r2SCAN run on Y₂RhPt (Amm2) finished: reflectance at a wavelength of 450 nm = 55 %, reflectance at a wavelength of 550 nm = 54 %, reflectance at a wavelength of 633 nm = 56 %, reflectance at a wavelength of 650 nm = 56 %
r2SCAN run on BaMgHgF₆ (Imma) finished: Mg quadrupolar coupling constant C_Q (absolute value) = 4.33 MHz, position of the highest-frequency peak in the magnesium NQR spectrum = 1.25 MHz
r2SCAN+rVV10 run on Ag₃SiSe₄ (Pmn2₁) finished: V_zz(Si) = 0.32 ×10²¹ V/m², Si quadrupolar asymmetry parameter η_Q = 0.85
r2SCAN run on Ba₂Pd₈As (Amm2) finished: interband contribution to ε_2 at 0.5 eV = 39, interband contribution to ε_2 at 0.75 eV = 35, interband contribution to ε_2 at 1 eV = 33, interband contribution to ε_2 at 1.25 eV = 29, interband contribution to ε_2 at 1.5 eV = 22, interband contribution to ε_2 at 2 eV = 18
r2SCAN run on Mg4Pd15Te (P4/mmm) finished: reflectance at a wavelength of 450 nm = 60 %, reflectance at a wavelength of 550 nm = 61 %, reflectance at a wavelength of 633 nm = 59 %, reflectance at a wavelength of 650 nm = 60 %
r2SCAN+rVV10 run on ZrSnSe₃S (Pmn2₁) finished: V_zz(Zr) = -2.67 ×10²¹ V/m², Zr quadrupolar asymmetry parameter η_Q = 0.50, Zr quadrupolar coupling constant C_Q (absolute value) = 11.3 MHz, position of the highest-frequency peak in the zirconium NQR spectrum = 3.26 MHz, V_zz(Sn) = 3.05 ×10²¹ V/m², Sn quadrupolar asymmetry parameter η_Q = 0.28
r2SCAN run on TiAs₂O₇ (P2₁/c) finished: average partial charge on titanium by Bader partitioning = 2.45 e, average partial charge on arsenic by Bader partitioning = 2.90 e, average partial charge on oxygen by Bader partitioning = -1.18 e
r2SCAN run on AgIr₂S₄ (Fd3̄m) finished: reflectance at a wavelength of 450 nm = 35 %, reflectance at a wavelength of 550 nm = 31 %, reflectance at a wavelength of 633 nm = 28 %, reflectance at a wavelength of 650 nm = 27 %